First-principles data

1. adsorbate-free Si(100) with buckled Si-Si dimers in a p(2×2) arrangement, surface Si atom (bonded to 3 Si, and to C of the adsorbate; 0.2 Å below the adsorbate-free surface's top heavy atom) beside reacted AlEt3 (split into C4H10Al (on Si) and C2H5 (on Si)), surface concentration Γ = 0.85 nm⁻²: r2SCAN ΔSCF on r2SCAN+rVV10 geometries (remark: its lab check passed, but had no case like this; other products may be lower) core-level Si 2p3/2 binding energy (from the vacuum level of the adsorbate-free surface, calibrated to one measured line) 104.40 eV, core-level Si 2p3/2 binding-energy shift (relative to the substrate's own line) 0.15 eV, initial-state part of the Si 2p3/2 shift (relative to the substrate's own line) -0.04 eV, final-state (screening) part of the Si 2p3/2 shift (relative to the substrate's own line) 0.19 eV
2. α-cristobalite SiO₂(101) surface with 4.9 single silanol groups per nm², Si atom (in C2H6NSi; bonded to H, N and C, and to O of the surface) of the adsorbed product of the step O-SiH(NMe2)2* → O-SiH(NMeCH2)* + HNMe2 (earlier: SiH(NMe2)3 binds at O-H and loses NMe2 as HNMe2), surface concentration Γ = 0.61 nm⁻²: r2SCAN ΔSCF on r2SCAN+rVV10 geometries (remark: its lab check passed, but had no case like this; the product may have lower forms) core-level Si 2p3/2 binding energy (from the vacuum level of the adsorbate-free surface, calibrated to one measured line) 107.54 eV, core-level Si 2p3/2 binding-energy shift (relative to the substrate's own line) -1.10 eV, initial-state part of the Si 2p3/2 shift (relative to the substrate's own line) -0.86 eV, final-state (screening) part of the Si 2p3/2 shift (relative to the substrate's own line) -0.24 eV
3. bare NiSi(010), in the setting Pnma, whose b is the shortest axis, surface Si atom (bonded to 6 Ni and Si, and to Mo of the adsorbate; 1.1 Å below the adsorbate-free surface's top heavy atom) beside intact adsorbed MoO2Cl2, coverage 0.89 per nm²: RPBE ΔSCF on r2SCAN+rVV10 geometries (remark: its lab check passed, but had no case like this; the thin slab distorts; the surface is metastable, as it has a lower form) core-level Si 2p3/2 binding energy (from the Fermi level, calibrated to one measured line) 99.62 eV, core-level Si 2p3/2 binding-energy shift (relative to the substrate's own line) -0.06 eV
4. non-crystalline Si₃N₄ functionalized with NH₂ at 4.3 groups/nm² and NH at 4.3 groups/nm², surface Si atom (bonded to 3 N, and to N of the adsorbate; 1.3 Å below the adsorbate-free surface's top heavy atom) beside intact adsorbed Zr(NMe2)4, surface concentration Γ = 0.86 nm⁻²: PBEsol ΔSCF on r2SCAN+rVV10 geometries (remark: its lab check passed, but had no case like this; one small patch, and a learned potential made the glass; the surface is metastable, as it has a lower form; partly dissociated, with a bond stretched by over 18%; a bond of the surface opens) core-level Si 2p3/2 binding energy (from the vacuum level of the adsorbate-free surface, calibrated to one measured line) 105.75 eV, core-level Si 2p3/2 binding-energy shift (relative to the substrate's own line) 0.64 eV
5. (111)-oriented CoSi₂ with a bare surface ending in the atomic planes Si, Co, Si, surface Si atom (bonded to H, 3 Co and 3 Si, and to Si of the adsorbate; 0.1 Å below the adsorbate-free surface's top heavy atom) beside reacted Si2H6 (split into SiH3 (on Co) and SiH3 (on Co and Si)), surface concentration Γ = 0.91 nm⁻²: r2SCAN ΔSCF on r2SCAN+rVV10 geometries (remark: its lab check passed, but had no case like this; other products may be lower) core-level Si 2p3/2 binding energy (from the Fermi level, calibrated to one measured line) 99.43 eV, core-level Si 2p3/2 binding-energy shift (relative to the substrate's own line) 0.04 eV, initial-state part of the Si 2p3/2 shift (relative to the substrate's own line) 0.02 eV, final-state (screening) part of the Si 2p3/2 shift (relative to the substrate's own line) 0.02 eV